Computed values

- wurtzite CdSe in P6₃mc, (10-10)-plane biaxial strain: -0.5%: DFT-HSE06 calculated E_g (direct) 1.581 eV; vs expt.: unstrained CdSe (hexagonal, P63mc): band gap 1.74 eV
- rhombohedral AlGeTe in R-3m: r2SCAN0 calculated E_g (direct) 1.927 eV
- monoclinic BiMg₃I₃ in Pm: HSE12s calculated E_g (direct) 1.639 eV, direction-averaged hole mass m_h (harmonic mean) 0.343 m₀
- orthorhombic PbCdSe₂ in Pmc2₁: DFT-HSE06 calculated E_g (direct) 2.418 eV